Simulation summary

Q: What does HSE06-D3(BJ)//r2SCAN+rVV10 give for the etch step (*Si)2(*SiF)SiF + H(g) → (*Si)(*SiF)SiHF + *Si• (H• breaking the Si-Si back bond) on (2×1)-reconstructed Si(100) carrying one F on every dimer atom (A = 1.18 nm² per surface cell) (remark: not checked against measurements)?
A: The reaction energy (from the separated reactants to the product) is -1.03 eV.